Calculated properties

The neutral S self-interstitial (S_i) in Cu3FrS2 (space group P-3m1) (36-atom cell, μi = μi(pure element)) was studied in PET-MAD-S 1.6+D3(BJ) (machine-learned potential) (remark: doubtful: it relaxed to a cell whose proportions differ from the given one's by over 8%), where its defect formation enthalpy ΔHf equals 0.17 eV.